Computed values

Compound	Case	Theory	Remark	Result
amorphous In-Ga-Zn-O (In:Ga:Zn = 2:3:1)	In atom (bonded to 5 O at 2.04 to 2.14 Å), melt-quench model no. 5, without defects	r2SCAN	such values missed their lab check, which had only other elements; a learned potential made the glass	nuclear quadrupole interaction constant C_Q(¹¹⁵In) 180 MHz; electric field gradient asymmetry parameter 0.56
amorphous In-Ga-Zn-O (In:Ga:Zn = 10:1:1)	In atom (bonded to 5 O; 3.96 Å from the defect) at an O vacancy holding one H (charge +1; as H on metal; the missing O was bonded to 2 In and 1 Ga; nearest metals Ga at 2.0 Å, In at 2.3 Å, In at 2.7 Å, Zn at 3.7 Å and Ga at 3.8 Å)	LAK on r²SCAN geometries	such values missed their lab check, which had only other elements; a learned potential made the glass; the sign means little, as η is near 1	nuclear quadrupole interaction constant C_Q(¹¹⁵In) 196 MHz